Simulation summary

chromium trichloride, two-dimensional (2D) nanosheet by r2SCAN → ionization energy 7.45 eV
ordered InTe₀.₅Se₀.₅, two-dimensional (2D) nanosheet, in-plane ε_xx = ε_yy = -1% by rSCAN (remark: doubtful) → ionization energy 5.67 eV
AsSbSe₃, two-dimensional (2D) nanosheet by MS2 (remark: doubtful) → ionization energy 5.33 eV
Sb₂SeTe₂, two-dimensional (2D) nanosheet by BLYP → ionization energy 5.03 eV
cadmium(II) oxide, two-dimensional (2D) nanosheet, in-plane ε_xx = ε_yy = -1.2% by PBE+D3(BJ) → ionization energy 3.76 eV
CrMoO6, sheet by LDA (remark: doubtful) → ionization energy 8.77 eV
indium(II) telluride, two-dimensional (2D) nanosheet, at the lattice parameters of InSe by HSE06@PBE → ionization energy 5.34 eV
BiSb₃S₆, two-dimensional (2D) nanosheet by HSE06 (remark: doubtful: the cells may differ in a second way, such as a distortion that only some of them made, so their differences needn't come from the stated change) → ionization energy 5.95 eV